Pb substituting for Ta in Ta2WMo2Si3 (C2/c) (1 in 8) was studied in HSE03, where its density of states within about 0.4 eV of the Fermi level equals 0.425 states/eV per atom.
AlNi6Cu (P4/mmm) was studied in HISS, where its density of states within about 0.4 eV of the Fermi level equals 0.210 states/eV per atom, its spin polarisation near the Fermi level equals -14.49 % and its largest spin moment on one atom equals 0.853 μB.
A neutral Si vacancy in CaPt2ZnSi (P4/nmm) (30-atom cell) was studied in GAM, where its density of states within about 0.4 eV of the Fermi level equals 0.441 states/eV per atom.
Fe substituting for Co (site 3 of 3) in Co3Ni5Cu2 (P3m1) (16.7% Fe) was studied in DFT (LDA), where its density of states within about 0.4 eV of the Fermi level equals 1.123 states/eV per atom, its spin polarisation near the Fermi level equals -60.41 %, its net spin moment of the cell equals 16.64 μB and its largest spin moment on one atom equals 2.334 μB.